Calculated properties

PET-OMAD-S (machine-learned potential) gives monoclinic CsRbZrBr<sub>3</sub>I<sub>3</sub> (C2) an average volume per atom of 38.4 A^3/atom. DFT (PBEsol) predicts that tetragonal Pb<sub>2</sub>SnNbO<sub>6</sub> (P4/mmm) has a formation energy per atom of -1.75 eV/atom. SevenNet-0 (machine-learned potential) predicts that cubic CsPbCl<sub>3</sub> (Pm-3m) ((001)-plane biaxial strain: -0.8%) has a strain-induced change in total energy of 0.821 meV atom⁻¹ and an avg. in-plane stress (+ = tension) of -0.438 GPa. EAM (force field) predicts that tetragonal Fe<sub>6</sub>CoPt (P4/mmm) (-1.2% [110] uniaxial strain) has an average volume per atom of 11.5 A^3/atom. DFT (PBEsol) gives cubic Mg<sub>2</sub>ZrSnO<sub>6</sub> (Fm-3m) a formation energy per atom of -2.12 eV/atom. DFT (PBEsol) gives Al6GaInN8 (Pm, no. 6) a direction-averaged hole mass m<sub>h</sub> (harmonic mean) of 0.890 m_e. DFT (PBEsol) predicts that Hf3Au4 (R-3) (on the lattice of Th3Au4) (remark: doubtful: a control may not isolate what it is meant to, or may not be quite as described) has an electronic density of states near the Fermi level (within about 0.4 eV) of 0.825 states/eV per atom. DFT (r2SCAN) gives tetragonal Cu<sub>2</sub>GeO<sub>4</sub> (I-42m) (cell parameters taken from Cu<sub>2</sub>SiO<sub>4</sub>) an electronic density of states near the Fermi level (within about 0.2 eV) of 0.538 states/eV per atom. PET-OMat-S (machine-learned potential) gives Ti3Mo2N5 (R-3m) an average volume per atom of 9.8 A^3/atom. SCAN predicts that rhombohedral Cd<sub>3</sub>ZnSeTe<sub>3</sub> (R3m) (external pressure of 0.5 GPa) has a direction-averaged hole mass m<sub>h</sub> (harmonic mean) of 0.208 m_e. DFT (PBEsol) predicts that rhombohedral Sc<sub>2</sub>In<sub>2</sub>Al<sub>3</sub>N<sub>7</sub> (R3m) ((0001)-plane biaxial strain: +1.5%) has an electron effective mass of 0.53 m_e. DFT (PBE) predicts that Hf2ZrTiO8 (Cm) has an electron effective mass of 1.02 m_e.